Calculations on C3Ge2Sn (space group Cc, No. 9) (Cc configuration) with revPBE (remark: doubtful: it includes the strain energy of another functional's geometry) yield an energy relative to the Imm2 order of -1.614 meV/atom. Calculations on AlGaInP3 (space group C222_1, No. 20) with DFT-LDA (remark: doubtful: it includes the strain energy of another functional's geometry) yield an energy relative to the Imm2 order of 0.496 meV/atom. With vdW-DF-C09, we obtain for AlScInN3 (space group C2/c) (C2 order with 71% unlike pairs) (remark: doubtful: it includes the strain energy of another functional's geometry) an energy relative to the Imm2 order of -4.001 meV/atom. Calculations on GeSc2Se2Te2 (space group P1) with HSE06 hybrid DFT (remark: doubtful: it includes the strain energy of another functional's geometry) yield an energy relative to the Imm2 order of 26.93 meV/atom. Calculations on GaAl2P3 (space group Cm) with GFN1-xTB (tight binding) yield an energy relative to the Imm2 order of 1.884 meV/atom. Calculations on Hg3S2Se (space group Cm, No. 8) with r2SCAN meta-GGA (remark: doubtful: it includes the strain energy of another functional's geometry) yield an energy relative to the Imm2 order of 1.727 meV/atom. Calculations on AsGa3P2 (space group Cc, No. 9) with GFN1-xTB (tight binding) yield an energy relative to the Imm2 order of 0.106 meV/atom. With DFT-LDA, we obtain for BaO6Pb2Sr (space group Pmma, No. 51) (Pmma ordering, 67% unlike pairs) an energy relative to the Imm2 order of 4.581 meV/atom.